{"formula": "Cd3ZnSeTe3", "sg": "Cm", "xc": "r2SCAN meta-GGA", "m_e* [m_e]": 0.10}
{"formula": "Pb4CdS3Se2", "sg": "R3m", "xc": "DFT (PBEsol)", "remark": "doubtful", "m_e* [m_e]": 0.14}
{"formula": "MgCd4SeTe4", "sg": "Imm2", "xc": "DFT (PBEsol)", "m_e* [m_e]": 0.08}
{"formula": "RbKH2", "sg": "R3m", "xc": "LMBJ", "m_e* [m_e]": 0.64}